Computed values

compound  space group  case  method  remark  result
clean W(110)  -  surface W atom (bonded to 10 W, and to O of the adsorbate; 0.2 Å above the adsorbate-free surface's top heavy atom) beside intact adsorbed benzaldehyde, adsorption density 0.88 nm⁻²  RPBE ΔSCF on r2SCAN+rVV10 geometries  its lab check passed, but had no case like this  W 4f7/2 binding energy (referenced to the Fermi level, calibrated to one measured line) 31.67 eV; ΔBE(W 4f7/2) vs. the substrate peak 0.28 eV
zircon-type ZrSiO4  -  V_Si–P_Si complex, charge 0, spin 1/2, about Cs symmetry, nucleus: Zr with 8 O at 2.11 to 2.27 Å, 4.83 Å from the atom with the most spin  PBEsol on HSE06 geometries  the isotropic part is numerically unsure by about 3 MHz; the isotropic part lacks core polarization  isotropic component of the ⁹¹Zr hyperfine tensor 0.37 MHz
nonpolar o-phase (Pbcn) ZrO2 (100) film with 6 layers of metal ions and vacuum on both sides  -  hkl relative to a 5.0 Å × 5.6 Å × 5.2 Å cell, unpassivated  HSE06 on r2SCAN+rVV10 geometries  this method missed its lab check; the Pbcn crystal isn't quite a minimum; it may have no barrier to the lower form; only metastable; the k-mesh can miss a band edge  bulk-referenced ionization potential (average of the two surfaces) 8.66 eV
wurtzite AlN  P63mc  Zr on Al's site next to interstitial H, charge 0  r2SCAN meta-GGA  -  N Bader charge averaged over 3 atoms located 2.0 Å from the center of the defect -2.19 e; Al Bader charge averaged over 2 atoms located 2.3 Å from the center of the defect 2.41 e; Al Bader charge averaged over 2 atoms located 2.8 Å from the center of the defect 2.40 e; N Bader charge averaged over 3 atoms located 2.9 Å from the center of the defect -2.38 e; net Bader charge of one nitrogen atom located 3.1 Å from the centre of the defect -2.26 e; net Bader charge of one aluminum atom located 3.3 Å from the centre of the defect 2.40 e
α-quartz SiO2  -  C_Si–Al_Si complex, global-minimum configuration found for each charge state  HSE06 hybrid DFT  not checked against measurements  Ω_rel for q = -1 with EF at the valence-band maximum -19.7 Å³; relaxation volume for q = -1, EF at the CBM -36.5 Å³; change in formation energy per unit tensile biaxial strain in the (001) plane for charge state -1 with the Fermi level at the valence band maximum 62 meV/%; strain derivative of the defect formation energy for uniaxial stress along [100] (tensile strain positive), charge state -1, EF at the VBM, minimum over defect orientations -7 meV/%; max ∂E_form/∂ε for [100] uniaxial stress, tension positive, maximum taken over orientations, charge state q = -1, εF = VBM 60 meV/%
β-Si3N4(0001) with 6.0 NH2 and 6.0 NH per nm²  -  band of the N-H stretch of hydrogen-bonded NH bonded to two Si (the higher in wavenumber of 2 such; one mode per cell) at the reacting site after the step N-H* + SiCl4 → N-SiCl3* + HCl, 1.5 nm² cell  r2SCAN+rVV10  such values missed their lab check in r2SCAN+rVV10; the product may have lower forms; rough for a hydrogen-bonded group  0→1 transition wavenumber (Morse oscillator estimate) 3099 cm⁻¹
a-InGaZnO (In:Ga:Zn = 3:2:1)  -  In atom (bonded to 6 O; 3.30 Å from the defect) at an O vacancy holding two H (charge 0; as two H on metals; the missing O was bonded to 1 In, 1 Ga and 1 Zn; nearest metals Ga at 1.8 Å, Zn at 1.9 Å, In at 2.2 Å, Ga at 3.2 Å and Ga at 3.5 Å)  HSE06 on r2SCAN geometries  such values missed their lab check, which had only other elements; a learned potential made the glass; the sign means little, as η is near 1  ¹¹⁵In nuclear quadrupole coupling constant (C_Q) -238 MHz
HfO2  Pca21  Ta on Hf's site next to interstitial H, charge -2, C1 symmetry, local vibrational mode: the highest of 3  r2SCAN meta-GGA  -  Δω_harm (H→D at the defect) -548.8 cm⁻¹; ratio of harmonic wavenumbers before and after replacing the H atom in the defect with deuterium 1.406
the first transition state in the aqueous cleavage of the Si-Ge bond of Si(GeH3)2(OH)-GeH3 (a cluster model of SiGe) by NH2O⁻  -  3 further explicit waters, etchant at 1 mol/L, associative path; at this point: Si-O forms and H transfer  ωB97M-V/SMD//B3LYP-D4  -  Wiberg bond index of the Si–Ge bond to the leaving group 0.92; IAO charge on the central Si atom 0.71 e; IAO atomic charge on the departing Ge atom 0.17 e; Wiberg index for the partially formed Si-O bond 0.16
Ru(C6H6)(chd)* → Ru(cyclo[CCHCHCHCHCH])(chd)* + H* on Ru(0001), C6H6 precoverage 1.3 nm⁻²  -  1.59 nm² cell, chd: 1,3-cyclohexadiene  optB88-vdW//rev-vdW-DF2  the same calculation in rev-vdW-DF2 missed its lab check on clean surfaces' barriers; an adsorbate's ring lies on the surface, and has nearly left its metal; the barrier may be too high, as the path starts above the reactants' lowest state  activation barrier for the back reaction starting from separately adsorbed products 2.90 eV
a-InGaZnO (In:Ga:Zn = 10:1:1)  -  O atom (neighbours In at 2.07 Å (which has 5 O), In at 2.12 Å (6 O), In at 2.14 Å (6 O)), undefected host, quenched structure no. 7, broadening width 1 eV, energies corrected to reproduce the experimental peak in ZnO  r2SCAN with half a core hole  such values missed their lab check; a learned potential made the glass  E_onset (O K-edge, σ = 0.25 Mb) 531.05 eV; center of mass of the O K-edge XAS spectrum between 528 and 548 eV 538.40 eV; O K-edge NEXAFS peak position (1st of 4) 533.9 eV; position of the 2nd of 4 oxygen K-edge absorption peaks 535.7 eV; O K-edge XAS peak energy E_peak (3rd of 4) 538.5 eV; O K-edge XANES peak energy (peak 4 of 4) 546.4 eV
sinoite (Si2N2O)  -  O_N–B_Si complex, charge -1, spin 1/2, about C1 symmetry, nucleus: N with 1 B at 1.54 Å and 2 Si at 1.70 to 1.71 Å, 1.54 Å from the atom with the most spin  HSE06 hybrid DFT  this charge is never the stable one  spin-up minus spin-down p occupation in the atom's PAW sphere 0.023 electrons
low-k organosilicate glass (SiCOH) with a 1:1 CH3:Si ratio (Si22C22O33H66 supercell)  -  reaction Si-CH3 + HBr → Si-Br + CH4 of one molecule with one Si-CH3 bond, at a representative bond of 1.84 Å, the attacked Si has O at 1.63, 1.63 and 1.63 Å and C at 1.84 Å, the leaving C has 3 H and 1 Si at angles of 111°, 111°, 111° to the bond  r2SCAN on r2SCAN+rVV10 geometries  barely checked against measurements; the glass is a bond-switching model; probably about 0.2 eV too low, to judge by coupled cluster on molecules  TS energy (relative to the isolated molecule and bare glass) 1.86 eV; barrier to reaction from the molecule's energetically most favourable state beside the bond 1.72 eV
amorphous Ga-Zn oxide (Ga:Zn = 5:1)  -  Zn atom (bonded to 4 O and 1 H; to 4 O without the defect; 2.15 Å from the defect) at an O vacancy with one H 3.9 Å away (charge -1; as H on metal; the missing O was bonded to 2 Ga and 2 Zn; the metals nearest to the vacant site are Ga at 1.4 Å, Ga at 1.7 Å, Ga at 2.1 Å, Ga at 3.0 Å and Ga at 3.6 Å)  HSE06 on r2SCAN geometries  such values missed their lab check; a learned potential made the glass; metals trap two of the electrons  ⁶⁷Zn C_Q 26.5 MHz
clean Mo(110)  -  Cl atom (bonded to W) of intact adsorbed WOCl4, adsorption density 0.89 nm⁻²  PBEsol ΔSCF on r2SCAN+rVV10 geometries  its lab check passed, but had no case like this; partly dissociated, with a bond stretched by over 18%; at best metastable, as a reacted form is lower; a charge-transfer final state, so the main line may lie higher  Cl 2p3/2 binding energy (referenced to the Fermi level, calibrated to one measured line) 197.83 eV
amorphous InGaZnO4 slab bearing 6.9 OH per square nanometer of surface  -  band of the bend of OH bonded to Ga and Hf (the higher in wavenumber of 2 such; one mode per cell) at the reacting site after the step O-HfCl3* + H2O → O-HfCl2(OH)* + HCl (earlier: HfCl4 binds at O-H and loses Cl as HCl), 1.2 nm² surface cell  r2SCAN+rVV10  one small patch, and a learned potential made the glass; other bonds also changed, which the equation doesn't show; the product may have lower forms  proportion of the band due to the named motion 75 %